Computed values

We ran HSE06 on HfZr4 in Immm, #71 ((010) in-plane biaxial strain of +1%) (remark: without LO-TO splitting) and found that its highest phonon wavenumber at q = 0 (without LO–TO splitting) is 178 1/cm.
When sodium oxide (Na2O) in P4_2/mnm, #136 is calculated with AFQMC, the E_coh is 2.990 eV/atom. When Na2O (Fm-3m) is measured, the cohesive energy is 3.03 eV per atom (heats of formation).